Calculated properties

According to PBEsol on rescaled r2SCAN geometries, Br at a vacancy trap on the Co sublattice of cubic CoAl in Pm3̄m, cubic (bromine with 8 Al and 6 Co in its coordination shell) (remark: not checked against measurements; run without spin, though r2SCAN would give the crystal moments; the small cell strains the interstitial, raising its energy) has a binding energy E_b between the vacancy and the Br interstitial (zero-point vibrations omitted, positive if binding is favourable) of 5.15 eV and a Br–vacancy binding energy (relative to interstitial Br, positive for attraction, with r2SCAN ZPE correction) of 5.17 eV.
At the r2SCAN+rVV10 on rescaled r2SCAN geometries level, Br trapped at a vacancy of N in ZrN in Fm-3m (Br next to 6 Zr and 12 N) (remark: not checked against measurements; the small cell strains the interstitial, raising its energy) shows a binding energy E_b between the vacancy and the Br interstitial (zero-point vibrations omitted, positive if binding is favourable) of 5.99 eV and a Br–vacancy binding energy (relative to interstitial Br, positive for attraction, with r2SCAN ZPE correction) of 5.99 eV.
According to r2SCAN+rVV10 on rescaled r2SCAN geometries, Br at a vacancy trap on the Si sublattice of orthorhombic RhSi in Pnma, orthorhombic (bromine with 6 Rh and 4 Si in its coordination shell) (remark: not checked against measurements; the lowest interstitial has a host atom off its site, which may take a high barrier to reach; the small cell strains the interstitial, raising its energy) has a binding energy E_b between the vacancy and the Br interstitial (zero-point vibrations omitted, positive if binding is favourable) of 5.44 eV and a Br–vacancy binding energy (relative to interstitial Br, positive for attraction, with r2SCAN ZPE correction) of 5.44 eV.